First-principles data

* a Si dangling bond (backed by one Ge, one O and one Si) near the interface of HfO2/SiO2 on Si0.75Ge0.25(001) strained to Si, 0.6 Å into the Si0.75Ge0.25 from interface 1, the upper (001) face of Si0.75Ge0.25 against SiO2: HSE06 (remark: one site in one model; one charge is only metastable; this method failed its lab check on Si and SiC) transition level above valence band of Si0.75Ge0.25 (0/-1) 1.13 eV, transition level below conduction band of Si0.75Ge0.25 (0/-1) -0.22 eV, transition level above valence band of amorphous SiO2 (0/-1) 5.35 eV, transition level below conduction band of amorphous SiO2 (0/-1) 2.12 eV, transition level above valence band of amorphous HfO2 (0/-1) 4.59 eV, transition level below conduction band of amorphous HfO2 (0/-1) 0.97 eV
* silicon vacancy near the interface between SiO₂ and Si₀.₇₅Ge₀.₂₅(001) strained to the Si lattice, in the Si₀.₇₅Ge₀.₂₅, 4.8 Å away from interface 2, site bonded to 1 germanium and 3 silicon atoms: r2SCAN (remark: one site in one model; one charge is only metastable; a nearby site is lower; a lower state of another sort isn't counted; the same calculation in HSE06 missed its lab check) transition level above valence band of Si0.75Ge0.25 (+1/0) -0.24 eV